[HSE06] CuAlS1.786Se0.214 (space group I-42d), random alloy: E_c(k) − E_VBM at zone-boundary k = (0, 0, 1) = 3.21 eV
[HSE06] VMg2BiO6 (space group Pnma, orthorhombic), (100) surface plane, top layer O, then O and V, from the bulk band edges: E_vac − E_CBM = 4.4 eV
[r2SCAN+rVV10 with HSE06 band edges] GaSe (space group C2/m, monoclinic), I_Se, 4i site at (0.04, 0, 0.33), under the growth conditions most favorable for the defect (remark: further charges may be stable): formation energy (E_F = E_g/2) = 1.00 eV
[r2SCAN+rVV10] MnBaSb2 (space group I4/mmm, tetragonal), neutral V_Ba, Ba-rich regime (remark: Another defect let the crystal relax to a form that is 7 meV per atom lower, so the crystal may be unstable, though in a metal so small a gain may come from the sampling of k-points): formation energy before relaxation = 4.49 eV, net moment change = 0.0 μB
[r²SCAN] Ga2SrS4 (space group Cccm, orthorhombic), neutral V_S, Wyck. 8l, x/a = 0.23, y/b = 0.91, z/c = 0, S-rich chemical potential limit: defect formation energy = 3.0 eV
[r2SCAN+rVV10] Cd2BaP2 (space group P-3m1, trigonal), neutral V_Ba, Ba-rich regime: defect formation energy = 5.0 eV
[r2SCAN with HSE06 band edges] Hf2CuLaN4 (space group Cmcm, orthorhombic), Hf_La, Δμ from equilibrium with the host's decomposition products (remark: further charges may be stable): formation energy in the +1 charge state with the Fermi level at the valence band maximum = 1.25 eV, formation energy in the 0 charge state with the Fermi level at the valence band maximum = 2.26 eV
[HSE06] La3SbS6 (space group Cmc2_1, orthorhombic), V_S, on the 8b lattice site at 0.16, 0.24, 0.78 (remark: further charges may be stable): transition level (2+/0) above E_v = 0.95 eV, transition level (2+/0) below E_c = 1.03 eV
[r2SCAN+rVV10 with HSE06 band edges] ordered Ga0.5Al0.5Sb (space group I-42d, tetragonal), C_Sb: acceptor level (0/-) above E_v = 0.02 eV, acceptor level (0/-) below E_c = 1.39 eV
[r2SCAN with HSE06 band edges] HgCu2SiSe2S2 (space group Fmm2, orthorhombic), Eu_Hg, at the chemical potential limit most favorable to the defect (remark: further charges may be stable): formation energy (E_F = E_g/2) = 0.80 eV
[r2SCAN+rVV10 with HSE06 band edges] GeAsSe (space group Pnna, orthorhombic), F_Se, at the chemical potential limit most favorable to the defect: formation energy (E_F = E_g/2) = 1.36 eV
[r2SCAN with HSE06 band edges] Mg4Bi2O9 (space group P-3c1, trigonal), Sn_Bi (remark: further charges may be stable): acceptor level (0/-) above E_v = 1.24 eV, acceptor level (0/-) below E_c = 1.61 eV
[r2SCAN+rVV10 with HSE06 band edges] chalcopyrite GaCuTe2: p-type doping limit above the VBM = -0.41 eV, n-type doping limit below the CBM = 0.78 eV
[r2SCAN with HSE06 band edges] calcium ferrite-type Al2MgO4 (space group Pnma, orthorhombic), V_O, Wyckoff 4c, x = 0.09, y = 0.25, z = 0.57, in the chemical potential limit that most favors the defect (remark: further charges may be stable): formation energy in the +2 charge state with the Fermi level at the valence band maximum = -6.92 eV, formation energy in the +1 charge state with the Fermi level at the valence band maximum = -2.68 eV, formation energy in the 0 charge state with the Fermi level at the valence band maximum = 1.79 eV
[r2SCAN+rVV10] Ta4SnCo2Se12 (space group C2/m, monoclinic): monolayer thickness excluding van der Waals radii = 5.35 Å, interlayer spacing in the crystal = 6.58 Å, distance of closest approach between atoms of different layers = 3.43 Å
[r2SCAN with HSE06 band edges] perovskite TmLaO3, Mg_Tm, at the chemical potential limit most favorable to the defect: formation energy in the +1 charge state with the Fermi level at the valence band maximum = 1.08 eV, formation energy in the 0 charge state with the Fermi level at the valence band maximum = 1.80 eV, formation energy in the -1 charge state with the Fermi level at the valence band maximum = 2.65 eV
[r²SCAN] NiTiAs (space group Pnma, orthorhombic), neutral V_Ni, Ni-rich regime: formation energy before relaxation = 0.67 eV, net moment change = 0.0 μB
[r²SCAN] IrTaSi (space group Pnma, orthorhombic), (210) surface plane, top layer Si, then Ta: surface energy σ = 2.5 J m⁻²
[HSE06] EuCsBr3 (space group Pnma, orthorhombic), (010) surface plane, top layer a half layer of CsBr, then Br, from the bulk band edges: E_vac − E_CBM = 1.2 eV
[r²SCAN] Al3CuLa (space group I4mm, tetragonal), (101) surface plane, top layer Al, then Cu: vacuum work function = 4.6 eV
[r²SCAN] Y2S3 (space group Pnma, orthorhombic), (100) surface plane, top layer S, then Y and S: direction-averaged surface stress (tensile positive) = 0.1 N/m
[r²SCAN] GaCoY (space group Pnma, orthorhombic), (101) surface plane, top layer Y, then YGa: magnetization integrated within the sphere around each topmost Co atom = 1.49 μB
[r2SCAN with HSE06 band edges] AlCu2BSe4 (space group I-4, tetragonal), H_i, at the chemical potential limit most favorable to the defect: formation energy in the +1 charge state with the Fermi level at the valence band maximum = 1.23 eV, formation energy in the 0 charge state with the Fermi level at the valence band maximum = 2.00 eV, formation energy in the -1 charge state with the Fermi level at the valence band maximum = 2.47 eV
[r²SCAN] monoclinic CaSi2O5, (10-1) surface plane, top layer a half layer of SiO2, then O: outward relaxation of surface Si atoms relative to the slab center = -0.39 Å
[r2SCAN+rVV10 with HSE06 band edges] orthorhombic SnS (space group Pnma, orthorhombic), Sn_S (remark: further charges may be stable): double acceptor level (-/2-) above E_v = 0.80 eV, double acceptor level (-/2-) below E_c = 0.38 eV
[HSE06] jarosite-type KFe3Se2O14H6, (01-12) surface plane, top layer 2 O, then 2 H, from the bulk band edges: E_vac − E_CBM = 4.5 eV
[HSE06] Ga7AlSb8 (space group F-43m), (100) surface, ending in half a plane of Ga over 4 Sb, from the bulk band edges: ionization potential (IP) = 4.6 eV
[HSE06] NiSb2F12 (space group P-1, triclinic), (011) surface plane, top layer F, then F and F, from the bulk band edges: E_vac − E_CBM = 5.7 eV
[r²SCAN] GaHo3O6 (space group Cmc2_1, orthorhombic), (110) surface plane, top layer O, then Ho (remark: 4f levels left out): unoccupied surface-state depth (E_c − E_ss) = 0.31 eV, direction-averaged surface stress (tensile positive) = 0.2 N/m
[r2SCAN with HSE06 band edges] CaSb10O10S6 (space group C2/c, monoclinic), V_S, Wyckoff site 8f, x = 0.2, y = 0.48, z = 0.97, optimal growth conditions for forming this defect (remark: further charges may be stable; The perfect crystal gains by a distortion that a defect or a carrier set off in another calculation, so it is probably unstable at 0 K, and these numbers are for the undistorted form): formation energy (E_F = E_g/2) = 0.81 eV
[r²SCAN] FeHfSi (space group Pnma, orthorhombic), (101) surface plane, top layer HfSi, then Hf: surface energy σ = 2.5 J m⁻²
[r²SCAN] W2ErKO8 (space group C2/c, monoclinic), neutral V_O, at (0.02, 0.39, 0.97), Wyckoff 8f, μ_O at the O-rich limit: formation energy before relaxation = 5.91 eV, change in total magnetization ΔM (4f moments not counted) = 0.0 μB